{"formula": "tin zinc oxide (SnZnO2)", "sg": "No. 8", "case": "pressurized to 12 GPa", "xc": "r²SCAN", "remark": "doubtful: this method may have relaxed the cell to another structure than the given one", "average volume per atom [Å^3/atom]": 13.2}